Calculated properties

Within MS0, a Sb dopant on a Mo site (Sb(Mo)) (site 2 of 2) in WTiMo2S8 (Pmm2, #25) (site fraction 1/4) is found to have a density of states within about 0.4 eV of the Fermi level of 0.242 states/eV per atom.
C substituting for N (C<sub>N</sub>) (site 1 of 4) in ZrTi<sub>6</sub>N<sub>7</sub> (I4/mmm) (7.14% C doping) was studied in optB88-vdW, where its density of states within about 0.4 eV of the Fermi level equals 0.417 states/eV per atom.
Within HSE12s, Ni substituting for Cu (Ni<sub>Cu</sub>) in Y<sub>2</sub>AuCuSi<sub>2</sub> (P-6m2) (1 of 4 replaced) is found to have a density of states within about 0.4 eV of the Fermi level of 0.236 states/eV per atom.
IrPdSi (F-43m) was studied in HSE12, where its density of states within about 0.4 eV of the Fermi level equals 0.284 states/eV per atom.
Within LDA (VWN), Sc4BiTe3 (Cmmm) is found to have a density of states within about 0.4 eV of the Fermi level of 0.741 states/eV per atom.
P substituting for As (P<sub>As</sub>) in Pd<sub>3</sub>As (P1) (1 of 8 replaced) was studied in DFT (r2SCAN), where its density of states within about 0.4 eV of the Fermi level equals 0.414 states/eV per atom.
NiCr<sub>2</sub>Te<sub>4</sub> (I4<sub>1</sub>/amd) was studied in DFT (LDA), where its density of states within about 0.4 eV of the Fermi level equals 0.592 states/eV per atom, its spin polarisation near the Fermi level equals 22.17 % and its largest spin moment on one atom equals 3.173 μB.
Within v2-sregTM, Sb substituting for Al (Sb<sub>Al</sub>) in B2 IrAl (Pm-3m) (1 of 16 replaced) is found to have a density of states within about 0.4 eV of the Fermi level of 0.544 states/eV per atom.
PdPtNi<sub>2</sub>Ge<sub>2</sub> (P4mm) was studied in hybrid DFT (HSE06), where its density of states within about 0.4 eV of the Fermi level equals 0.149 states/eV per atom.
Within mBEEF, Hf substituting for Sc (Hf<sub>Sc</sub>) (site 2 of 4) in Sc<sub>9</sub>ZrIn<sub>2</sub> (P4/mmm) (5.56% Hf doping) is found to have a density of states within about 0.4 eV of the Fermi level of 1.234 states/eV per atom.
Within DFT-PBEsol, neutral Xe in an interstitial position (Xe<sub>i</sub>) in Sr<sub>2</sub>PtZn<sub>7</sub> (P-4m2) (30-atom supercell) is found to have a density of states within about 0.4 eV of the Fermi level of 0.452 states/eV per atom.
Sr2RuCo3Ge4 (C222) was studied in DFT (r2SCAN), where its density of states within about 0.4 eV of the Fermi level equals 0.549 states/eV per atom.
Within EV93, In substituting for Zn (In<sub>Zn</sub>) in AuCu<sub>3</sub>Zn<sub>4</sub> (P4/mmm) (1 of 16 replaced) is found to have a density of states within about 0.4 eV of the Fermi level of 0.245 states/eV per atom.
Within DFT (r2SCAN), the neutral Ta vacancy (V<sub>Ta</sub>) in Ta<sub>2</sub>Ru<sub>3</sub>In (P4/mmm) (24-atom supercell) is found to have a density of states within about 0.4 eV of the Fermi level of 0.213 states/eV per atom.
The neutral La vacancy (V<sub>La</sub>) in La<sub>2</sub>CuGa<sub>4</sub>Al<sub>3</sub> (P-4m2) (30-atom supercell) was studied in DFT-PBEsol (remark: doubtful: the average over energy may be far from the value at the Fermi level itself, and can even change the other way), where its density of states within about 0.4 eV of the Fermi level equals 0.319 states/eV per atom.
Within HISS, neutral C in an interstitial position (C<sub>i</sub>) in Y<sub>8</sub>GeSe<sub>3</sub>S<sub>3</sub> (R-3m) (30-atom supercell) is found to have a density of states within about 0.4 eV of the Fermi level of 0.319 states/eV per atom.
Cd substituting for Cu (Cd<sub>Cu</sub>) in La<sub>8</sub>CoCu<sub>2</sub> (C2/m) (1 of 6 replaced) was studied in HSE12, where its density of states within about 0.4 eV of the Fermi level equals 0.805 states/eV per atom.
HfTaSb2 (P21) was studied in mBEEF, where its density of states within about 0.4 eV of the Fermi level equals 0.477 states/eV per atom and its energy of mixing from HfSb and TaSb in the P213 structure equals -5.529 meV/atom.
Within WC, Ti<sub>2</sub>RhPtGa<sub>2</sub> (P-6m2) is found to have a density of states within about 0.4 eV of the Fermi level of 0.644 states/eV per atom.
Within DFT (r2SCAN), C substituting for B (C<sub>B</sub>) in VW<sub>2</sub>B<sub>2</sub> (P4/mbm) (1 of 12 replaced) is found to have a density of states within about 0.4 eV of the Fermi level of 0.433 states/eV per atom.
Within BEEF-vdW, P substituting for N (P<sub>N</sub>) (site 1 of 2) in Zr<sub>3</sub>CN<sub>2</sub> (P-6m2) (1 of 12 replaced) (remark: doubtful: the average over energy may be far from the value at the Fermi level itself, and can even change the other way) is found to have a density of states within about 0.4 eV of the Fermi level of 0.283 states/eV per atom.
Within optB86b-vdW, NbW<sub>7</sub> (P4/mmm) is found to have a density of states within about 0.4 eV of the Fermi level of 0.419 states/eV per atom.
Within DFT (r2SCAN), a neutral Mn vacancy (site 4 of 4) in TiTa3Mn8 (P3m1) (36-atom cell) (remark: doubtful: the cell isn't fully relaxed) is found to have a density of states within about 0.4 eV of the Fermi level of 0.917 states/eV per atom, a spin polarisation near the Fermi level of 4.57 %, a net spin moment of the cell of 23.67 μB and a largest spin moment on one atom of 2.856 μB.
The neutral Co self-interstitial (Co<sub>i</sub>) in SrCo<sub>2</sub>Ga<sub>3</sub> (Cmcm) (24-atom supercell) was studied in vdW-DF2, where its density of states within about 0.4 eV of the Fermi level equals 0.770 states/eV per atom, its spin polarisation near the Fermi level equals -13.72 %, its net spin moment of the cell equals 2.265 μB and its largest spin moment on one atom equals 1.242 μB.
Within hybrid DFT (HSE06), ZnWN<sub>2</sub> (P6<sub>3</sub>mc) is found to have a density of states within about 0.4 eV of the Fermi level of 0.015 states/eV per atom.
Within HSE12s, K substituting for Sr (K<sub>Sr</sub>) in SrMgPdZn (R3m) (1 of 13 replaced) is found to have a density of states within about 0.4 eV of the Fermi level of 0.436 states/eV per atom.
Ti2V2GaS8 (Imm2) was studied in DFT (r2SCAN), where its density of states within about 0.4 eV of the Fermi level equals 0.201 states/eV per atom, its spin polarisation near the Fermi level equals 61.93 % and its largest spin moment on one atom equals 1.860 μB.
Bi substituting for Ge (Bi<sub>Ge</sub>) in Cu<sub>7</sub>Ge (Fm-3m) (1 of 4 replaced) was studied in r2SCAN+SOC (remark: doubtful), where its density of states within about 0.4 eV of the Fermi level equals 0.305 states/eV per atom.
Within DFT (r2SCAN), Ti2ZrMoSe8 (C2/m) is found to have a density of states within about 0.4 eV of the Fermi level of 0.307 states/eV per atom, a spin polarisation near the Fermi level of 51.24 % and a largest spin moment on one atom of 1.600 μB.
Pd2Si (P4/nmm) was studied in TASK, where its density of states within about 0.4 eV of the Fermi level equals 0.150 states/eV per atom.
Within DFT-PBEsol, the neutral Si vacancy (V<sub>Si</sub>) in CaFe<sub>2</sub>Si<sub>2</sub> (I4/mmm) (25-atom supercell) is found to have a density of states within about 0.4 eV of the Fermi level of 0.841 states/eV per atom, a spin polarisation near the Fermi level of -11.96 %, a net spin moment of the cell of 5.582 μB and a largest spin moment on one atom of 1.663 μB.
A neutral Ge interstitial in SrRuGe3 (P63/mmc) (30-atom cell) was studied in v2-sregTM (remark: doubtful: the average over energy may be far from the value at the Fermi level itself, and can even change the other way), where its density of states within about 0.4 eV of the Fermi level equals 0.246 states/eV per atom.